| formula | space group | functional | result |
|---|---|---|---|
| SrO₂ | I4/mmm | hybrid DFT (HSE06) | calculated band gap 4.7 eV |
| LaNi₃Mn₄O₁₂ | Im3̄ | DFT (r2SCAN) | volume 10 Å³/atom |